Calculated properties

zincblende ZnSe (F-43m), Hf-on-Zn substitution by DD-RSH-CAM → zero-phonon line for hole capture in charge state +1 2.06 eV, E_rel (h⁺ capture at q = +1) 0.34 eV, mean phonon energy of the q → q + 1 hole-capture transition with q = +1 26 meV, lower bound on the electron–phonon coupling strength (Huang–Rhys S) for hole capture at defect charge +1 13.0, ΔEb (classical, nonradiative hole capture, q = +1) 2.20 eV, photoluminescence peak energy for radiative recombination of a valence-band hole with the defect in charge state +1 1.72 eV
H⁻ formation from gaseous AlHCl₂ by electron-induced ion-pair dissociation, leaving AlCl₂⁺ by r2SCAN-D4//ωB97X-D3(BJ) (remark: not checked against measurements) → thermochemical onset at 0 K 10.66 eV
the gas-phase reaction HfCl3(StBu) → HfCl3 + StBu by a collision-limit estimate on ωB97M(2)//PBE0-D3(BJ) (remark: not checked against measurements) → common logarithm of an upper bound on the high-pressure-limit rate constant in s⁻¹ at 200 °C -23.1, common logarithm of an upper bound on the high-pressure-limit rate constant in s⁻¹ at 300 °C -15.7, common logarithm of an upper bound on the high-pressure-limit rate constant in s⁻¹ at 400 °C -10.5
a Ga dangling bond (backed by three N) near the interface of HfO2 on GaN(0001), 0.7 Å into the GaN from interface 1, the Ga face, (0001), of GaN against HfO2 by HSE06 (remark: one site in one model; this method missed its lab check) → A_iso(69Ga) of the atom with the highest spin population, q = 0 3137.4 MHz
gaseous ReS3, name: rhenium trisulfide by binary-encounter-Bethe (BEB) theory on Hartree-Fock orbitals with an ωB97M-V threshold (remark: not checked against measurements; its ionization threshold is unsure; Hartree-Fock's electronic state may differ from DFT's) → Maxwellian electron-impact ionization rate coefficient at Te = 2 eV 4.7e-16 m³/s, Maxwellian electron-impact ionization rate coefficient at Te = 3 eV 3.7e-15 m³/s, Maxwellian electron-impact ionization rate coefficient at Te = 5 eV 2.3e-14 m³/s, Maxwellian electron-impact ionization rate coefficient at Te = 10 eV 1.1e-13 m³/s
bare Ru(0001), reaction [C5H9O2]* + HfCp(NMe2)3 → NMe2* + [C5H9O2]Hf(C5H5)(NMe2)2* (HfCp(NMe2)3 = (cyclopentadienyl)tris(dimethylamido)hafnium) at a full inhibitor layer of pivalic acid (bound by tBuCOOH → C5H9O2* + ½ H2; 3.8 per nm²), less one molecule per cell,, 1.57 nm² cell by r2SCAN+rVV10 (remark: not checked against measurements; from a constrained structure, not a true saddle) → transition-state energy relative to the separated reactants 1.61 eV, Ea from the adsorbed state 2.36 eV
hexagonal La2O3 (P-3m1), vacancy of O, charge +2, on the O site with 4 La at 2.37 to 2.45 Å by r2SCAN → 5-atom average of the O net atomic charge (Bader) at 4.0 Å from the defect center -1.36 e, 3-atom average of the O net atomic charge (Bader) at 5.0 Å from the defect center -1.42 e
monoclinic HfO₂ (P2₁/c), Mo in an interstitial position by G0W0@r2SCAN + r2SCAN relaxation energies (remark: a lower state may be missing; less sure for a partly filled d or f shell; an unsure finite-size correction; the carriers may be the host's own; a charge may not be stable; the host's gap may be too narrow; not converged with the cell's size; not checked against measurements) → transition level (6+/5+) above Ev 0.41 eV